Computed values

* Li4Zn(PO4)2 (P21/c): DFT-r2SCAN hole mass (at 3° from c) 5.5 m_e, hole mass (at 3° from the normal to the bc plane) 13 m_e, hole mass (along b) 14 m_e
* AcMo3(BO3)4 (R32): r2SCAN+U mean Bader basin volume (Ac) 21.1 Å³, mean Bader basin volume (Mo) 12.7 Å³, mean Bader basin volume (B) 1.5 Å³, mean Bader basin volume (O) 13.7 Å³
* Hf3ZrNi2 (Cmcm): DFT-r2SCAN reflectance (450 nm) 53 %, reflectance (550 nm) 60 %, reflectance (633 nm) 62 %, reflectance (650 nm) 63 %
* La3Cu4Au2 (C2/m): DFT-r2SCAN elastic constant (C11) 98.3 GPa, elastic constant (C12) 74.8 GPa, elastic constant (C13) 60.1 GPa, elastic constant (C22) 119 GPa, elastic constant (C23) 73.4 GPa, elastic constant (C33) 98.5 GPa
* Y3MnPt12 (P4/mmm): DFT-r2SCAN states at Fermi level with spin-orbit coupling 0.78 per eV per atom, cohesive energy with spin-orbit coupling 5.69 eV/atom
* C10H8N6 (P2_1/c): r2SCAN+SOC valence spin splitting 0.00 meV, valence spin splitting coefficient α 0.00 eV Å, conduction spin splitting 0.00 meV, conduction spin splitting coefficient α 0.00 eV Å
* SrSF (Cmce): DFT-r2SCAN shear modulus 29.5 GPa, Young's modulus 76.2 GPa, Poisson ratio 0.29, density 3.82 g/cm³, hydrostatic bulk modulus 60.7 GPa, universal anisotropy index 0.39
* Y2RhAgGa4 (Amm2): DFT-r2SCAN electrons per atom (filled shells, Y 4d) 2.1, band centre from the Fermi level (filled shells, Y 4d) -2.43 eV, electrons per atom (filled shells, Rh 4d) 8.4, band centre from the Fermi level (filled shells, Rh 4d) -2.30 eV, electrons per atom (filled shells, Ag 4d) 9.6, band centre from the Fermi level (filled shells, Ag 4d) -5.70 eV
* Nb6IrPt (Pm-3): DFT-r2SCAN volume 17 Å³ per atom
* Ta3S5 (P1): DFT-r2SCAN elastic constant (C44) 66.0 GPa, elastic constant (C55) 77.2 GPa, elastic constant (C66) 62.3 GPa, elastic constant (C14) 6.6 GPa, elastic constant (C15) -0.7 GPa, elastic constant (C16) 2.7 GPa
* V4W2Al3C3 (C2/c): DFT-r2SCAN interband ε2 (0.5 eV) 55, interband ε2 (0.75 eV) 26, interband ε2 (1 eV) 18, interband ε2 (1.25 eV) 16, interband ε2 (1.5 eV) 19, interband ε2 (2 eV) 13
* manganese(II) hexafluoroarsenate (I-42d): r2SCAN+U mean Bader charge (Mn) 1.73 e, mean Bader charge (As) 3.26 e, mean Bader charge (F) -0.69 e